| Crystal | Space group | Case | Theory | Remark | Result |
|---|---|---|---|---|---|
| CdCl₆Rb₂Sn | R3̄ | Rb-site Ca (CaRb), 1 in 8 | MACE-MPA-0+D3(BJ) (machine-learned potential) | - | energy of substitution -1.24 eV |
| S₂SeTeZn₄ | Pmm2 | neutral antisite Se on the S sublattice (SeS), 32-atom cell, from the pure elements | HSE06 | doubtful: it includes the strain energy of another functional's geometry | E_form 0.11 eV |
| Co₂FeInN | P2/m | Co-site Al (AlCo), 1 in 12 | PBEsol | - | energy of substitution 0.47 eV |
| CdCuMgO₆Zn₃ | P3 | - | MVS | - | net spin moment 0.08 μB/atom |